triclinic Mn3Co (P-1) / DFT-r2SCAN / elastic constant (C44) 80.9 GPa / elastic constant (C55) 45.9 GPa / elastic constant (C66) 67.4 GPa / elastic constant (C14) 12.8 GPa / elastic constant (C15) 5.0 GPa / elastic constant (C16) -3.7 GPa
monoclinic LaPN2 (C2/c) / DFT-r2SCAN / elastic constant (C44) 21.8 GPa / elastic constant (C55) 40.6 GPa / elastic constant (C66) 18.3 GPa / elastic constant (C15) -35.6 GPa / elastic constant (C25) -3.7 GPa / elastic constant (C35) -20.6 GPa